Simulation summary

r²SCAN+D3(BJ)-ATM predicts that In on the Cd site in BaPt2Cd4 [P42/mnm] (substitution level 1/16) has a near-Fermi-level density of states (DOS, window half-width ≈ 0.4 eV) of 0.333 states/eV per atom.

DFT-r2SCAN gives a neutral missing Al atom (site 1 of 3) in In2Al3BAs6 [Cm] (36-atom simulation cell) an average outward movement of the atoms coordinating the defect site of -0.050 angstrom and a largest host-atom relaxation distance of 0.383 angstrom.

SG4 gives 2H-ScCuO2 [P63/mmc] a computed maximum gap around the Fermi energy of 2.326 eV and a computed energy gap between occupied and unoccupied states of 2.326 eV. Experimentally, ScCuO2 (phase not stated) has an optical gap of 3.3 eV.

DFT-HSE06 gives the (10-11) surface of μ-Ta7Ni6 (thickness t = 12.5 Å) a computed energy band gap of 0.00 eV.

HSE12 gives the (001) surface of TaGe [P213] (thickness t = 5.1 Å) a computed energy band gap of 0.00 eV.

HSE06+D3(BJ) gives P on the Te site (site 3 of 3) in Hf2TiSe3Te3 [P3m1] (substitution level 1/12) a near-Fermi-level density of states (DOS, window half-width ≈ 0.4 eV) of 0.116 states/eV per atom.

vdW-DF3-opt1 predicts that LaAg3Zn2 [P6/mmm] has a near-Fermi-level density of states (DOS, window half-width ≈ 0.4 eV) of 0.558 states/eV per atom.

DFT-PBEsol predicts that CaSn2Te3 [Immm] (remark: without LO-TO splitting) has a highest optical phonon frequency at Γ of 173 1/cm.